Calculated properties

| Compound | System | Functional | Remark | Result |
|---|---|---|---|---|
| amorphous In-Ga-Zn oxide (In:Ga:Zn = 1:2:1) | O atom (neighbours Ga at 1.84 Å (which has 4 O), Ga at 1.92 Å (4 O), Zn at 2.03 Å (4 O); 2.14 Å from the defect) at an O vacancy (charge 0; the missing O was bonded to 1 In, 2 Ga and 1 Zn; nearest metals Ga at 1.6 Å, In at 1.7 Å, Ga at 2.1 Å, Zn at 2.5 Å and Zn at 3.6 Å) | DFT-r2SCAN | not checked against measurements; a learned potential made the glass; with the core hole its sign may differ | initial-state chemical shift of the O 1s binding energy from its mean in the defect-free film -0.09 eV; change in the atom's initial-state O 1s binding energy on introducing the defect 0.85 eV |
| amorphous Ga-Zn oxide (Ga:Zn = 1:5) | O atom (bonded to 4 Zn; 3.03 Å from the defect) at an O vacancy (charge 0; the missing O was bonded to 4 Zn; nearest metals Zn at 1.4 Å, Zn at 1.9 Å, Zn at 1.9 Å, Ga at 3.3 Å and Zn at 3.5 Å) | DFT-r2SCAN | not checked against measurements; a learned potential made the glass; with the core hole its sign may differ | initial-state chemical shift of the O 1s binding energy from its mean in the defect-free film -0.05 eV; change in the atom's initial-state O 1s binding energy on introducing the defect -0.11 eV |
| amorphous InGaZnO_x (In/Ga/Zn molar ratio 1/4/1) | O atom (bonded to 1 In and 2 Ga; 3.11 Å from the defect) at interstitial H (charge -1; as a hydroxyl; nearest metals Ga at 2.4 Å, Ga at 2.4 Å, Ga at 2.4 Å, Ga at 2.5 Å and Ga at 2.8 Å) | DFT-r2SCAN | not checked against measurements; a learned potential made the glass; it may ionize in a larger cell; metals trap two of the electrons, and in HSE06 such forms are almost never as stable as charge +1; without the cell's charged background, about 0.2 eV higher per unit of positive charge; with the core hole its sign may differ | initial-state chemical shift of the O 1s binding energy from its mean in the defect-free film -0.32 eV; change in the atom's initial-state O 1s binding energy on introducing the defect -0.15 eV |
| low-density non-crystalline InGaZnO<sub>4</sub> (mass density 5.53 g/cm³) | O atom (bonded to 1 In, 1 Ga and 1 Zn; to 2 In and 1 Ga without the defect; 2.86 Å from the defect) at an O vacancy holding one H (charge -1; as H on metal; the missing O was bonded to 1 In, 1 Ga and 1 Zn; nearest metals Ga at 1.8 Å, Zn at 1.9 Å, In at 2.6 Å, Ga at 2.8 Å and Ga at 3.4 Å) | DFT-r2SCAN | not checked against measurements; a learned potential made the glass; metals trap two of the electrons, and in HSE06 such forms are almost never as stable as charge +1; without the cell's charged background, about 0.2 eV higher per unit of positive charge; with the core hole its sign may differ | initial-state chemical shift of the O 1s binding energy from its mean in the defect-free film 0.04 eV; change in the atom's initial-state O 1s binding energy on introducing the defect -0.46 eV |
| amorphous InGaZnO_x (In/Ga/Zn molar ratio 3/1/1) | O atom (bonded to 4 In; 3.67 Å from the defect) at an O vacancy (charge 0; the missing O was bonded to 1 In and 2 Ga; nearest metals Ga at 1.6 Å, In at 1.7 Å, Ga at 2.4 Å, Zn at 2.6 Å and In at 3.4 Å) | DFT-r2SCAN | not checked against measurements; a learned potential made the glass; with the core hole its sign may differ | initial-state chemical shift of the O 1s binding energy from its mean in the defect-free film -0.01 eV; change in the atom's initial-state O 1s binding energy on introducing the defect -0.17 eV |
| amorphous InGaZnO_x (In/Ga/Zn molar ratio 1/1/2) | O atom (neighbours Ga at 1.82 Å (which has 4 O), Ga at 1.86 Å (4 O), Zn at 2.03 Å (4 O)), defect-free, quenched sample 5 | DFT-r2SCAN | not checked against measurements; a learned potential made the glass | initial-state chemical shift of the O 1s binding energy from its mean in the defect-free film 0.53 eV |
| a-InZnO (In:Zn = 1:5) | O atom (bonded to 4 Zn; 2.83 Å from the defect) at an O vacancy holding one H (charge +1; as H on metal; the missing O was bonded to 1 In and 3 Zn; nearest metals Zn at 1.9 Å, Zn at 2.0 Å, In at 2.4 Å, Zn at 2.8 Å and Zn at 3.1 Å) | DFT-r2SCAN | not checked against measurements; a learned potential made the glass; without the cell's charged background, about 0.2 eV higher per unit of positive charge; with the core hole its sign may differ | initial-state chemical shift of the O 1s binding energy from its mean in the defect-free film -0.37 eV; change in the atom's initial-state O 1s binding energy on introducing the defect 0.03 eV |
| amorphous InGaZnO_x (In/Ga/Zn molar ratio 3/1/2) | O atom (of a hydroxyl; neighbours Zn at 2.08 Å (which has 5 O), In at 2.27 Å (6 O), In at 2.31 Å (4 O); H at 0.976 Å; 0.98 Å from the defect) at interstitial H (charge -1; as a hydroxyl; nearest metals Zn at 2.3 Å, In at 2.4 Å, In at 2.7 Å, In at 2.8 Å and In at 3.0 Å) | DFT-r2SCAN | not checked against measurements; a learned potential made the glass; metals trap two of the electrons, and in HSE06 such forms are almost never as stable as charge +1; includes a lasting rearrangement of the glass; without the cell's charged background, about 0.2 eV higher per unit of positive charge; with the core hole its sign may differ | initial-state chemical shift of the O 1s binding energy from its mean in the defect-free film 1.13 eV; change in the atom's initial-state O 1s binding energy on introducing the defect 1.22 eV |
| a-InGaO (In:Ga = 3:1) | O atom (bonded to 2 In and 1 Ga; 2.35 Å from the defect) at an O vacancy holding one H (charge +1; as H on metal; the missing O was bonded to 3 In and 1 Ga; nearest metals Ga at 1.7 Å, In at 2.2 Å, In at 2.5 Å, Ga at 3.3 Å and In at 3.4 Å) | DFT-r2SCAN | not checked against measurements; a learned potential made the glass; without the cell's charged background, about 0.2 eV higher per unit of positive charge; with the core hole its sign may differ | initial-state chemical shift of the O 1s binding energy from its mean in the defect-free film 0.39 eV; change in the atom's initial-state O 1s binding energy on introducing the defect 0.40 eV |
| a-GaZnO (Ga:Zn = 1:1) | O atom (bonded to 1 Ga and 3 Zn; 3.28 Å from the defect) at an O vacancy (charge 0; the missing O was bonded to 1 Ga and 2 Zn; nearest metals Ga at 1.4 Å, Zn at 1.6 Å, Zn at 2.2 Å, Ga at 3.1 Å and Ga at 3.5 Å) | DFT-r2SCAN | not checked against measurements; a learned potential made the glass; with the core hole its sign may differ | initial-state chemical shift of the O 1s binding energy from its mean in the defect-free film -0.04 eV; change in the atom's initial-state O 1s binding energy on introducing the defect -0.06 eV |
| amorphous In-Ga-Zn oxide (In:Ga:Zn = 2:2:1) | O atom (neighbours Ga at 1.84 Å (which has 4 O), Ga at 1.87 Å (4 O), Ga at 1.88 Å (4 O); 2.75 Å from the defect) at interstitial H (charge -1; as H on metal; nearest metals Ga at 1.8 Å, Zn at 1.9 Å, In at 2.0 Å, Ga at 3.3 Å and Zn at 3.7 Å) | DFT-r2SCAN | not checked against measurements; a learned potential made the glass; usually not the lowest form at this charge; without the cell's charged background, about 0.2 eV higher per unit of positive charge; with the core hole its sign may differ | initial-state chemical shift of the O 1s binding energy from its mean in the defect-free film 0.52 eV; change in the atom's initial-state O 1s binding energy on introducing the defect -0.37 eV |
| amorphous In-Ga-Zn oxide (In:Ga:Zn = 4:1:1) | O atom (bonded to 2 In and 1 Ga; 1.81 Å from the defect) at interstitial H (charge +1; as a hydroxyl; nearest metals Ga at 2.5 Å, In at 2.5 Å, In at 2.5 Å, Zn at 2.7 Å and In at 3.3 Å) | DFT-r2SCAN | not checked against measurements; a learned potential made the glass; without the cell's charged background, about 0.2 eV higher per unit of positive charge; with the core hole its sign may differ | initial-state chemical shift of the O 1s binding energy from its mean in the defect-free film 0.34 eV; change in the atom's initial-state O 1s binding energy on introducing the defect 0.37 eV |